DFT results

1. gallium monochloride [C2/m, no. 12]: DFT (LDA) wavenumber of the lowest-lying optical phonon at the Brillouin zone centre (negative if imaginary) 41.86 cm⁻¹
2. CaNiF6 [R-3], +1.5% uniaxial strain along [1-100]: DFT (r2SCAN) wavenumber of the lowest-lying optical phonon at the Brillouin zone centre (negative if imaginary) 116.4 cm⁻¹, direction-averaged optical dielectric constant 2.690, static refractive index n(0) averaged over directions 1.640
3. F6 Ni1 Rh1 [R-3, no. 148], +2.4% equibiaxial strain in (0001), other strain components zero: DFT (PBEsol) wavenumber of the lowest-lying optical phonon at the Brillouin zone centre (negative if imaginary) 121.0 cm⁻¹
4. Cu2Al2SeSTe2 [C2], +3% uniaxial strain along [010]: DFT (PBEsol) wavenumber of the lowest-lying optical phonon at the Brillouin zone centre (negative if imaginary) 55.35 cm⁻¹
5. Ba2SnI6 [C2/m]: r²SCAN+rVV10 wavenumber of the lowest-lying optical phonon at the Brillouin zone centre (negative if imaginary) -34.73 cm⁻¹
6. Ruddlesden-Popper barium orthostannate, biaxial ε∥ = -1.6%, (001) plane: DFT (r2SCAN) wavenumber of the lowest-lying optical phonon at the Brillouin zone centre (negative if imaginary) 94.82 cm⁻¹, direction-averaged optical dielectric constant 3.983, static refractive index n(0) averaged over directions 1.996, signed birefringence (nε − nω) 0.024
7. Fe3 In1 Sn2 [P6/mmm, no. 191]: MACE-MPA-0 (machine-learned potential) (remark: not the ground state) wavenumber of the lowest-lying optical phonon at the Brillouin zone centre (negative if imaginary) 51.73 cm⁻¹
8. Al1 Cl1 Hg1 S1 [P3m1, no. 156]: rVV10 wavenumber of the lowest-lying optical phonon at the Brillouin zone centre (negative if imaginary) 23.51 cm⁻¹
9. PbCd2ZnSe4 [Pm], +2.4% biaxial strain in the (001) plane, other dimensions held: SevenNet-0 (machine-learned potential) wavenumber of the lowest-lying optical phonon at the Brillouin zone centre (negative if imaginary) 23.94 cm⁻¹
10. C1 Hf3 N3 Ru1 [Pm-3m, no. 221], with the lattice vectors of Hf3ZrCN3: DFT (PBEsol) wavenumber of the lowest-lying optical phonon at the Brillouin zone centre (negative if imaginary) -113.8 cm⁻¹
11. Al1 As2 Ga3 P2 [Amm2, no. 38]: DFT (PBEsol) wavenumber of the lowest-lying optical phonon at the Brillouin zone centre (negative if imaginary) 60.25 cm⁻¹, isotropic average of the lattice thermal conductivity tensor at 300 K 30.95 W/(m·K), mean phonon thermal conductivity κph at 300 K, excluding phonon-isotope scattering 31.64 W/(m·K)
12. Al1 Li2 [Cmcm, no. 63], with the lattice vectors of Li2Ga: SevenNet-0 (machine-learned potential) wavenumber of the lowest-lying optical phonon at the Brillouin zone centre (negative if imaginary) 97.31 cm⁻¹